Q: What does r²SCAN give for Sc4Mg3In (R-3m)?
A: The volume is 23 Å³ per atom.

Task: estimate the r²SCAN result for BaO4 (P2_1/c, monoclinic).
Answer: elastic constant (C44) 13.3 GPa, elastic constant (C55) 21.6 GPa, elastic constant (C66) 11.2 GPa, elastic constant (C15) 0.6 GPa, elastic constant (C25) 5.9 GPa and elastic constant (C35) 2.8 GPa

Task: estimate the r2SCAN+U+rVV10 result for MnCaCsCl6 (C2, monoclinic).
Answer: mean electron effective mass 11.00 electron masses

Q: What does r²SCAN give for ScZnAl (P63/mmc)?
A: The resistivity times mean free path along worst axis is 12.3 ×10⁻¹⁶ Ω m² and the spin polarisation of current is -12 %.

Task: estimate the r2SCAN+rVV10 result for Tl3Cu2SnBr9 (P-3m1).
Answer: states at the Fermi level per eV per atom of its element (Tl 6s) 0.001, states at the Fermi level per eV per atom of its element (Tl 6p) 0.003, states at the Fermi level per eV per atom of its element (Cu 3d) 0.76, states at the Fermi level per eV per atom of its element (Sn 5s) 0.15, states at the Fermi level per eV per atom of its element (Sn 5p) 0.063 and states at the Fermi level per eV per atom of its element (Br 4p) 0.16

Task: estimate the r²SCAN result for Au3In2Ga (Cmcm).
Answer: resistivity times mean free path along worst axis 13.6 ×10⁻¹⁶ Ω m²

Task: estimate the r2SCAN+U result for MgIn2VO6 (P1).
Answer: mean Bader basin volume (Mg) 4.7 Å³, mean Bader basin volume (In) 11.9 Å³, mean Bader basin volume (V) 7.0 Å³ and mean Bader basin volume (O) 12.8 Å³

Task: estimate the r²SCAN result for NiPd4 (I4/mmm).
Answer: net magnetic moment 0.4 μB per atom

Q: What does HSE give for Mn2CoS4 (C2/m, monoclinic)?
A: The calculated gap of one spin is 2.24 eV.

Task: estimate the r²SCAN result for Ga2InMg3Gd3 (P-62m, hexagonal).
Answer: plasma frequency 1.26 eV, rms Fermi velocity 3.55 ×10⁵ m/s, resistivity times mean free path 114 ×10⁻¹⁶ Ω m², lowest plasma frequency 0.91 eV, highest plasma frequency 1.76 eV and resistivity times mean free path along best axis 62.1 ×10⁻¹⁶ Ω m²

Task: estimate the r2SCAN+rVV10 result for BaAg2Cs3Br9 (P-3m1, trigonal).
Answer: interband ε2 (3 eV) 0.05 and interband ε2 (5 eV) 0.66

Task: estimate the r2SCAN+rVV10 result for PuAg2Rb2S4 (C2/m, monoclinic).
Answer: electron mass (along b) 2.9 m_e and electron mass (along a) 14 m_e

Task: estimate the r2SCAN+U result for Ti4Ba3O9 (C2, monoclinic).
Answer: elastic constant (C44) 39.4 GPa, elastic constant (C55) 50.1 GPa, elastic constant (C66) 74.5 GPa, elastic constant (C15) 10.9 GPa, elastic constant (C25) -11.5 GPa and elastic constant (C35) -4.3 GPa

Task: estimate the r²SCAN result for CuCo3Sn2S8 (Imm2).
Answer: hydrostatic bulk modulus 89.9 GPa

Task: estimate the r2SCAN+U result for MnSr3Sb2O9 (P-3m1, trigonal).
Answer: field gradient Vzz (Mn) -1.05 ×10²¹ V/m², field gradient's asymmetry (Mn) 0.01, quadrupole coupling size (Mn) 8.34 MHz, highest NQR line (Mn) 2.50 MHz, field gradient Vzz (Sb) 5.45 ×10²¹ V/m² and field gradient's asymmetry (Sb) 0.05

Q: What does r²SCAN give for Li4Si2H (Cmmm, orthorhombic)?
A: The interband ε2 (0.5 eV) is 1.9, the interband ε2 (0.75 eV) is 2.1, the interband ε2 (1 eV) is 2.2, the interband ε2 (1.25 eV) is 1.8, the interband ε2 (1.5 eV) is 1.8 and the interband ε2 (2 eV) is 3.9.

Task: estimate the r²SCAN result for K4PtO4 (C2/m).
Answer: largest spin moment within a sphere 0.66 μB

Task: estimate the r2SCAN shifted to the HSE06 gap result for ScBiS3 (R3c, rhombohedral).
Answer: calculated onset above band gap 0.04 eV, onset of direct absorption at 10 per μm 2.94 eV, direct absorption at 589 nm 0.00 per μm and efficiency of an ideal solar cell 0.5 μm thick by direct absorption 12.7 %

Q: What does HSE give for WLa6O12 (R-3, rhombohedral)?
A: The calculated band gap is 4.6 eV.

Q: What does r²SCAN give for P2TeO7 (P-1)?
A: The calculated gap slope with log volume is -0.08 eV and the calculated least direct gap slope with log volume is -0.45 eV.

Q: What does r²SCAN give for ordered Mg2.5Zn0.5Au (Pbam, orthorhombic)?
A: The reflectance (450 nm) is 79 %, the reflectance (550 nm) is 80 %, the reflectance (633 nm) is 82 % and the reflectance (650 nm) is 82 %.

Task: estimate the r²SCAN result for FeMn (Cm, monoclinic).
Answer: largest spin moment within a sphere 3.37 μB

Task: estimate the r²SCAN result for Tl2Sc2Gd2O (I4/mmm, tetragonal).
Answer: quadrupole coupling size (Sc) 8.69 MHz, highest NQR line (Sc) 1.83 MHz, field gradient Vzz (Tl) 0.75 ×10²¹ V/m², field gradient's asymmetry (Tl) 0.33, field gradient Vzz (O) 1.67 ×10²¹ V/m² and field gradient's asymmetry (O) 0.02

Q: What does r²SCAN give for La2PtGe2 (C2/m)?
A: The states at the Fermi level is 0.38 per eV per atom.